First-principles data

When the removal of one surface atom as Cu(g) on Cu(110) slab, initially bare, with F surface coverage of 2.8 atoms per square nanometre (0.72 nm² surface cell) is calculated with RPBE//r2SCAN+rVV10 (remark: not checked against measurements; an upper bound), the removal energy (at the easiest site found, with any ligands taken from the surface) is 3.43 eV. When the removal of one surface atom as SiF2(g) on silicon (111) surface, fully hydrogen-terminated with one H per top Si atom, after adsorbing 2.6 HF per nm² (1.15 nm² surface cell) is calculated with HSE06//r2SCAN+rVV10 (remark: not checked against measurements; a rebuilt layer, which a real surface needn't reach; an upper bound), the removal energy (at the easiest site found, with any ligands taken from the surface) is 1.92 eV. We ran HSE06//r2SCAN+rVV10 on the removal of one surface atom as GeH4(g) on initially bare Ge(100), with buckled dimers (p(2×2)), after adsorbing 12.5 H per nm² (1.28 nm² cell) (remark: not checked against measurements; a rebuilt layer, which a real surface needn't reach; an upper bound) and found that its removal energy (at the easiest site found, with any ligands taken from the surface) is 0.95 eV. We ran r2SCAN+rVV10 on the removal of one surface atom as Al(g) on Al(110) slab, initially bare, with N surface coverage of 4.4 atoms per square nanometre (0.90 nm² surface cell) (remark: not checked against measurements; a rebuilt layer, which a real surface needn't reach; an upper bound) and found that its removal energy (at the easiest site found, with any ligands taken from the surface) is 4.03 eV. We ran r2SCAN+rVV10 on the removal of one surface atom as H2O(g) on initially bare amorphous HfO2, after adsorbing 2.5 HBr per nm² (1.20 nm² cell) (remark: not checked against measurements; a rebuilt layer, which a real surface needn't reach; an upper bound; one patch of a glass that a learned potential made) and found that its removal energy (at the easiest site found, with any ligands taken from the surface) is 1.59 eV. When the removal of one surface atom as Ag(g) on initially bare Ag(111), after adsorbing 1.2 Cl per nm² (0.86 nm² cell) is calculated with rev-vdW-DF2//r2SCAN+rVV10 (remark: not checked against measurements; an upper bound), the removal energy (at the easiest site found, with any ligands taken from the surface) is 3.20 eV. When the removal of one surface atom as Ti(g) on initially bare TiN(100) with 8.4 N per nm² removed and 2 O put in place of each (0.71 nm² surface cell) is calculated with RPBE//r2SCAN+rVV10 (remark: not checked against measurements; a rebuilt layer, which a real surface needn't reach; an upper bound), the removal energy (at the easiest site found, with any ligands taken from the surface) is 7.30 eV. When the removal of one surface atom as SiF4(g) on initially bare Si0.5Ge0.5(100), with buckled dimers (p(2×2)), after adsorbing 8.2 F per nm² (1.23 nm² cell) is calculated with r2SCAN+rVV10 (remark: not checked against measurements; a rebuilt layer, which a real surface needn't reach; an upper bound; one random arrangement of the alloy), the removal energy (at the easiest site found, with any ligands taken from the surface) is 1.74 eV.